Simulation summary

Ag8Al3 [C2/m, #12] by DFT (PBEsol) → K0 119 GPa